Simulation summary

Calculations on neutral H at an interstitial site (H$_{\mathrm{i}}$) in fcc platinum (pure-element reservoirs, 27-atom supercell) with PBE (remark: doubtful: it includes the strain energy of another functional's geometry) yield an E$_{f}$ of 0.89 eV.

Calculations on a neutral Ge vacancy (site 4 of 5) in Ge5Si3 (P1) (32-atom cell, Si-rich) with r2SCAN+rVV10 (remark: doubtful: it includes the strain energy of another functional's geometry) yield an E$_{f}$ of 3.62 eV.

With PBEsol, we obtain for a neutral vacancy on the Zn sublattice (V$_{\mathrm{Zn}}$) in cubic MnZn (Pm$\bar{3}$m, #221) (Zn-rich environment, 32 atoms per supercell) an E$_{f}$ of 1.79 eV.

Calculations on a neutral F interstitial (F$_{\mathrm{i}}$) in orthorhombic Ta$_{2}$F (Fmmm, #69) (Ta-rich environment, 36 atoms per supercell) with r2SCAN+rVV10 (remark: doubtful: it includes the strain energy of another functional's geometry) yield an E$_{f}$ of -0.99 eV.

Calculations on a neutral vacancy on the Si sublattice (V$_{\mathrm{Si}}$) (next to 6 Co, 1 Ir and 6 Si) in rhombohedral IrCo$_{3}$Si$_{4}$ (R3, #146) (pure-element reservoirs, 32-atom supercell) with PBEsol yield an E$_{f}$ of 2.61 eV.

Calculations on a neutral Cd-on-Hg antisite defect (Cd$_{\mathrm{Hg}}$) in trigonal CdHgZnS$_{3}$ (P3m1, #156) (pure-element reservoirs, 24-atom supercell) with PBEsol (remark: doubtful: it includes the strain energy of another functional's geometry) yield an E$_{f}$ of -0.90 eV.

Calculations on a neutral O interstitial (O$_{\mathrm{i}}$) in trigonal Hf$_{6}$O (P$\bar{3}$1c, #163) (Hf-rich environment, 42 atoms per supercell) with PET-OMat-S (machine-learned potential) yield an E$_{f}$ of 0.52 eV.

With MACE-MPA-0 (machine-learned potential), we obtain for a neutral Ge-on-Zr antisite in ZrGeO4 (I41/a) (24-atom cell, from the pure elements) an E$_{f}$ of 7.74 eV.

Calculations on a neutral W vacancy (site 1 of 4) in WSSe (P3m1) (36-atom cell, from the pure elements) with LDA (remark: doubtful: it includes the strain energy of another functional's geometry) yield an E$_{f}$ of 5.41 eV.

With PBE, we obtain for a neutral vacancy on the Si sublattice (V$_{\mathrm{Si}}$) (site 1 of 7) in triclinic ordered Ge$_{0.3}$Si$_{0.7}$ (P1, #1) (Ge-rich environment, 30 atoms per supercell) (remark: doubtful) an E$_{f}$ of 3.18 eV.

Calculations on neutral F at an interstitial site (F$_{\mathrm{i}}$) in hexagonal PbS (lead sulphide) (P6$_{3}$mc, #186) (Pb-rich environment, 36 atoms per supercell) with r2SCAN+rVV10 (remark: doubtful) yield an E$_{f}$ of -2.44 eV.

With PBEsol, we obtain for a neutral Al-on-Hf antisite defect (Al$_{\mathrm{Hf}}$) (next to 1 C and 1 N) in monoclinic Hf$_{6}$Al$_{2}$CN (C2/m, #12) (pure-element reservoirs, 30-atom supercell) an E$_{f}$ of 1.58 eV.

With PET-OMat-S (machine-learned potential), we obtain for a neutral Y interstitial (Y$_{\mathrm{i}}$) in tetragonal LaYCuO$_{4}$ (I4mm, #107) (pure-element reservoirs, 35-atom supercell) an E$_{f}$ of -1.65 eV.

Calculations on a neutral vacancy on the Mo sublattice (V$_{\mathrm{Mo}}$) in monoclinic PbMoO$_{4}$ (lead(II) molybdate) (C2/c, #15) (pure-element reservoirs, 24-atom supercell) with PBEsol (remark: doubtful) yield an E$_{f}$ of 13.22 eV.

Calculations on a neutral Mg vacancy (4-fold site) in Mg4ZrTiO8 (C2/m) (28-atom cell, from the pure elements) with MACE-MPA-0+D3(BJ) (machine-learned potential) yield an E$_{f}$ of 8.30 eV.

With r2SCAN, we obtain for neutral H at an interstitial site (H$_{\mathrm{i}}$) in rhombohedral ordered In$_{0.5}$Al$_{0.5}$As$_{0.5}$Sb$_{0.5}$ (R3m, #160) (pure-element reservoirs, 28-atom supercell) (remark: doubtful: it includes the strain energy of another functional's geometry) an E$_{f}$ of 0.72 eV.